DFT results

the reaction CH3C(O)CHC(CH2)O* → CH2C(O)CHC(CH2)O* + H* on Ni(111)
functional: harmonic transition-state theory on RPBE//rev-vdW-DF2
log10 of the forward rate constant in s⁻¹ (200 °C): 6.3
log10 of the forward rate constant in s⁻¹ (300 °C): 7.4
log10 of the forward rate constant in s⁻¹ (400 °C): 8.2
log10 of the backward rate constant in s⁻¹ (300 °C, per site at unit coverages): 9.4

bond-breaking step MoCl$_{5}$* → MoCl$_{4}$* + Cl* on chlorine-precovered molybdenum (110), 5.3 Cl nm⁻², lateral cell area: 1.12 nm²
functional: harmonic transition-state theory on RPBE//rev-vdW-DF2
remark: the layer rearranges into a higher form than its reference, and a lower one may exist; it may split as it lands; the barrier may be too low, as DFT didn't follow the whole path
log10 of the forward rate constant in s⁻¹ (200 °C): 8.5
log10 of the forward rate constant in s⁻¹ (300 °C): 9.2
log10 of the forward rate constant in s⁻¹ (400 °C): 9.6
log10 of the backward rate constant in s⁻¹ (300 °C, per site at unit coverages): 0.6